First-principles data

| Formula | Symmetry | System | Functional | Remark | Result |
|---|---|---|---|---|---|
| rutile GeO$_2$ | - | Pd diffusing interstitially, path: the lowest for long-range travel along one line, charge +2 | r²SCAN | not checked against measurements | migration barrier at a hydrostatic volumetric strain of -1.5% 0.912 eV; migration barrier at a hydrostatic volumetric strain of +1.5% 0.898 eV; activation energy for migration under -2% biaxial strain in the (001) plane 0.940 eV; activation energy for migration under +2% biaxial strain in the (001) plane 0.796 eV; E$_m$ under [100] uniaxial stress at -1% strain (most favourable orientation) 0.972 eV; E$_m$ under [100] uniaxial stress at +1% strain (most favourable orientation) 0.951 eV |
| cubic Y2O3 | Ia-3 | Al migration by the interstitial mechanism, path: the lowest for long-range travel, charge +1 | r²SCAN | a rival form or path lies close; not checked against measurements | migration barrier at a hydrostatic volumetric strain of -1.5% 1.019 eV; migration barrier at a hydrostatic volumetric strain of +1.5% 0.833 eV; migration energy at -2% biaxial strain in the (001) plane for the most favorable orientation 0.927 eV; migration energy at +2% biaxial strain in the (001) plane for the most favorable orientation 0.769 eV; E$_m$ under [110] uniaxial stress at -1% strain (most favourable orientation) 0.931 eV; E$_m$ under [110] uniaxial stress at +1% strain (most favourable orientation) 0.849 eV |